| Compound | Symmetry | Case | Method | Remark | Result |
|---|---|---|---|---|---|
| orthorhombic Nb4Mo3Pt | Pmmm, #47 | under biaxial strain of +4.5% in the (001) plane | HSEsol | without LO-TO splitting | ω_max(Γ) 262 cm-1 |
| tetragonal CaCoSn | P4/nmm, #129 | - | SevenNet-l3i5 (machine-learned potential) | - | volume per atom 22.9 Å³ per atom |
| Ge-III | - | under biaxial strain of -1.5% in the (001) plane | HSE06 | - | out-of-plane strain normal to (001) 0.894 % |
| tetragonal Zr2N2O | I4/mmm, #139 | - | PBEsol | - | lowest optical phonon frequency at Γ (imaginary shown as negative) 163.2 cm-1; ε_∞ (isotropic average) 5.899; average lattice thermal conductivity at 300 K 22.73 W/(m·K); phonon thermal conductivity perpendicular to the c-axis at 300 K 27.15 W/(m·K); isotopically pure lattice thermal conductivity κ_pure at 300 K, averaged over x, y and z 23.07 W/(m·K); polarization-averaged long-wavelength refractive index 2.429 |
| hexagonal CaPdGe | P63/mmc, #194 | - | PBEsol | - | lowest optical phonon frequency at Γ (imaginary shown as negative) 47.60 cm-1 |
| orthorhombic V2CSi | Pmn21, #31 | - | PBEsol | - | DOS near E_F (about ±0.2 eV) 0.528 states/eV per atom; Hill shear modulus 98.06 GPa; isotropic Young's modulus in the Voigt–Reuss–Hill (VRH) scheme 249.8 GPa; ν_VRH 0.274; longitudinal sound velocity v_l (polycrystalline) 7.753 km s⁻¹; aggregate shear-wave velocity V_S 4.328 km s⁻¹ |
| hexagonal DyAu3Ga2 | P6/mmm, #191 | - | HSE06 | doubtful | DOS near E_F (about ±0.2 eV) 0.846 states/eV per atom; degree of spin polarisation around E_F -64.22 % |
| Y2BiO2 | I4/mmm | -2.4% biaxial strain in the (100) plane | SevenNet-l3i5 (machine-learned potential) | without LO-TO splitting | ω_max(Γ) 504 cm-1 |
| Ag3In2 | P-3m1 | - | MS1 | - | computed band gap 0.00 eV |
| monoclinic AgNCO | P21/m, #11 | under biaxial strain of +1% in the (001) plane | LDA | - | E(ε) − E(0) 0.244 meV/atom; mean in-plane normal stress in the tension-positive convention 0.297 GPa |
| monoclinic Pb5HgTe6 | C2/m, #12 | - | GFN1-xTB (tight binding) | - | Hill shear modulus 43.69 GPa; isotropic Young's modulus in the Voigt–Reuss–Hill (VRH) scheme 112.6 GPa; ν_VRH 0.289; longitudinal sound velocity v_l (polycrystalline) 3.973 km s⁻¹; aggregate shear-wave velocity V_S 2.164 km s⁻¹; Debye temperature from elastic wave velocities 232.1 K |
| BaSrLa2Au4Sn4 | C2/m | - | SevenNet-l3i5 (machine-learned potential) | - | volume per atom 28.9 Å³ per atom |